formula, space group, functional, result
monoclinic Mg35Mn4GeO40, "Cm, no. 8", r2SCAN+U, G-modulus 115 GPa; Young modulus 278 GPa
tetragonal V-Re compound V2Re, "I4/mmm, no. 139", r²SCAN, ρ_calc 11.77 g/cm^3; formation energy with respect to competing phases -10 meV atom⁻¹; cohesive energy 5.95 eV per atom; total DOS at the Fermi energy 0.44 per eV per atom
tetragonal CuInSiS4, "I-4, no. 82", r2SCAN+rVV10, G-modulus 28 GPa; Young modulus 72 GPa
orthorhombic AgHg2BS4, "Pmn2_1, no. 31", an optimally tuned hybrid with spin-orbit coupling, computed energy band gap 1.82 eV
monoclinic Sr5O2(AsO3)(AsO4), "P2_1, no. 4", HSE, cell volume per atom 17.2 Å3/atom
tetragonal Ba4Nd2Cu5TaO14, "P4/mbm, no. 127", r²SCAN, K_0 116 GPa
trigonal lithium hafnium nitride LiHf2N3, "P-3m1, no. 164", GGA-PBEsol, ρ_calc 9.90 g/cm^3; formation energy with respect to competing phases 54 meV atom⁻¹
NiRh3SbO8, R-3m, r2SCAN+U, ρ_calc 6.76 g/cm^3; formation energy with respect to competing phases 175 meV atom⁻¹